SiO2 (amorphous, 4.1 surface F per nm²), C atom (bonded to 3 H and O; one of 4 alike) of intact adsorbed Hf(OMe)4, surface coverage 0.69 nm⁻²
functional: HSE06 ΔSCF on r2SCAN+rVV10 geometries
remark: not checked against measurements; one small patch, and a learned potential made the glass; the surface is metastable, as it has a lower form; at best metastable, as a reacted form is lower
core-level C 1s binding-energy shift (relative to C bonded to 3 H and O in gaseous Hf(OMe)4): 0.39 eV

bare C54-TiSi2(001), C atom (bonded to 3 H and Si; one of 3 alike) of intact adsorbed SiMe3(NMe2), coverage 0.64 per nm²
functional: RPBE ΔSCF on r2SCAN+rVV10 geometries
remark: not checked against measurements; the thin slab distorts; the surface is metastable, as it has a lower form; a bond of the surface opens; the hole is probably overscreened in this small cell; a charge-transfer final state, so the main line may lie higher
core-level C 1s binding-energy shift (relative to C bonded to 3 H and Si in gaseous SiMe3(NMe2), after adding the adsorbate-free surface's work function): -0.55 eV